When CaPb4Se4S [I4/m, #87] is calculated with HISS (remark: doubtful: it includes the strain energy of another functional's geometry), the energy of mixing from CaPb4S5 and CaPb4Se5 in the I4/m structure is 3.203 meV/atom.